Computed values

We ran r²SCAN on cubic Cs2KSb (space group F-43m) and found that its D_calc is 3.95 g/cc, its signed distance to the hull of all other phases (positive above) is 19 meV per atom and its cohesive energy Ec is 1.73 eV atom⁻¹.

We ran r²SCAN on orthorhombic RbEuAu3 (space group Imm2) and found that its calculated Eg is 0.00 eV.